First-principles data

Formula; Symmetry; Case; Method; Remark; Result; experiment
AlSc₂Se; R3m, no. 160; at the lattice parameters of Sc₂InSe; DFT-PBEsol; -; "density of states within about 0.2 eV of the Fermi level 0.685 states/eV per atom; mean Fermi velocity 3.119 10⁵ m/s"; -
Sn₂Ga₄FeSc₂; I4/mmm, no. 139; ε_biax = +0.75% in the (001) plane; DFT-r2SCAN; doubtful; density of states within about 0.2 eV of the Fermi level 0.241 states/eV per atom; -
FeMn₂Si; P4/mmm, no. 123; -; DFT-r2SCAN; doubtful: it relaxed to a cell whose proportions differ from the given one's by over 8%; "density of states within about 0.2 eV of the Fermi level 0.400 states/eV per atom; mean Fermi velocity 2.296 10⁵ m/s; spin polarisation near the Fermi level 5.49 %; largest spin moment on one atom 2.994 μB"; -
NiAs-type CrS; P63/mmc; on the lattice of NbS; r2SCAN+rVV10; -; "density of states within about 0.2 eV of the Fermi level 0.502 states/eV per atom; mean Fermi velocity 3.280 10⁵ m/s; spin polarisation near the Fermi level 35.85 %; largest spin moment on one atom 3.716 μB"; unstrained CrS (monoclinic, C2/c): ordered moment = 3.4 μB (for Cr, neutron diffraction)
ZrPt5Ag2; I4/mmm; -; DFT-HSE06; -; "density of states within about 0.2 eV of the Fermi level 0.442 states/eV per atom; shear modulus (Hill average) 66.67 GPa; Young's modulus (Hill average) 178.5 GPa; elastic constant C11 258.0 GPa; elastic constant C12 140.1 GPa; elastic constant C13 161.4 GPa"; -
plutonium triiodide; -; ultrathin sheet; DFT (LDA); doubtful; "density of states within about 0.2 eV of the Fermi level 2.661 states/eV per atom; spin polarisation near the Fermi level 100 %"; -
Mg2RhAl; P63/mmc; -; TPSS; -; density of states within about 0.2 eV of the Fermi level 0.566 states/eV per atom; -
TaPt2S3Se3; Cm; +1.2% biaxial strain in the (100) plane; r2SCAN+D3(BJ); -; "density of states within about 0.2 eV of the Fermi level 0.492 states/eV per atom; energy relative to the unstrained cell 1.523 meV/atom; mean in-plane stress, positive in tension 0.952 GPa"; -
InZn₃Ca; I4mm, no. 107; ε_biax = +2% in the (100) plane, all other strains zero; DFT-PBEsol; -; "density of states within about 0.2 eV of the Fermi level 0.438 states/eV per atom; energy relative to the unstrained cell 5.732 meV/atom; mean in-plane stress, positive in tension 2.323 GPa"; -
CdCuAs; I41md; on the lattice of CaCuAs; DFT-PBEsol; -; density of states within about 0.2 eV of the Fermi level 0.351 states/eV per atom; -
Ta3Co5; Cmmm; -3.6% uniaxial strain along [010], other dimensions held; TM; -; density of states within about 0.2 eV of the Fermi level 0.904 states/eV per atom; -
Ag₄PdCa₅; P4/mmm, no. 123; uniaxial strain ε = -0.5% along [100]; DFT (LDA); -; "density of states within about 0.2 eV of the Fermi level 0.586 states/eV per atom; energy relative to the unstrained cell 0.057 meV/atom; uniaxial stress, positive in tension -0.293 GPa"; -